DFT results

Compound; Space group; Functional; Result
trigonal Ta2VO6; No. 162; r2SCAN+U; "percent change of axes for 1 percent of volume (a) 0.16; percent change of axes for 1 percent of volume (c) 0.69"
tetragonal Sr4Bi2O; No. 139; r2SCAN+rVV10; "percent change of axes for 1 percent of volume (a) 0.31; percent change of axes for 1 percent of volume (c) 0.38"
orthorhombic YSn2; No. 63; r2SCAN meta-GGA; "percent change of axes for 1 percent of volume (a) 0.25; percent change of axes for 1 percent of volume (b) 0.53; percent change of axes for 1 percent of volume (c) 0.22"
tetragonal K4Ru2OCl10; No. 139; r2SCAN+rVV10; "percent change of axes for 1 percent of volume (a) 0.39; percent change of axes for 1 percent of volume (c) 0.22"
orthorhombic YGe; No. 62; r2SCAN meta-GGA; "percent change of axes for 1 percent of volume (a) 0.30; percent change of axes for 1 percent of volume (b) 0.36; percent change of axes for 1 percent of volume (c) 0.34"
tetragonal Ba4Sc3O10; No. 139; r2SCAN meta-GGA; "percent change of axes for 1 percent of volume (a) 0.33; percent change of axes for 1 percent of volume (c) 0.34"
trigonal SrIrTeO6; No. 149; r2SCAN meta-GGA; "percent change of axes for 1 percent of volume (a) 0.15; percent change of axes for 1 percent of volume (c) 0.70"
tetragonal ordered Mg0.25Zn0.75Se; No. 121; r2SCAN meta-GGA; "percent change of axes for 1 percent of volume (a) 0.34; percent change of axes for 1 percent of volume (c) 0.32"